Compound & Case & Theory & Remark & Calculated band gap [eV] \\
\hline
Pt1 Se4 Zr1 & 2D sheet & PBEsol & doubtful: the gap is so narrow that the bands may be crossed or inverted & 0.09 \\